{"compound": "CaTlP", "space_group": "P4/nmm", "method": "r²SCAN+rVV10", "net moment [μB/atom]": 0.00}
{"compound": "PbF2", "space_group": "Pmn2_1", "method": "r²SCAN", "net moment [μB/atom]": 0.00}
{"compound": "LiMgCdIn", "space_group": "R-3m", "method": "r²SCAN", "net moment [μB/atom]": 0.00}
{"compound": "AgLuS2", "space_group": "I4_1md", "method": "r²SCAN", "net moment [μB/atom]": 0.00}
{"compound": "LiBiF4", "space_group": "I41/a", "method": "r²SCAN", "net moment [μB/atom]": 0.00}
{"compound": "BaGeF6", "space_group": "R-3m", "method": "r²SCAN", "net moment [μB/atom]": 0.00}
{"compound": "MgSnSe2", "space_group": "R-3m", "method": "r²SCAN+rVV10", "net moment [μB/atom]": 0.00}
{"compound": "TiCoGe", "space_group": "P-62m", "method": "r²SCAN", "net moment [μB/atom]": 0.00}